Calculated properties

Q: What does transition-state theory on optB88-vdW//r2SCAN+rVV10 give for MoCl5 adsorbed on amorphous SiO₂ with 4.1 Si-CH₃ groups/nm² (in-plane cell area 1.45 nm², pressure of the gas 10 Pa) (remark: not checked against measurements; one patch of a glass that a learned potential made; the slab may have a lower form)?
A: The base-10 logarithm of the equilibrium fractional coverage of the intact adsorbate at 250 °C, without reactions is -6.8.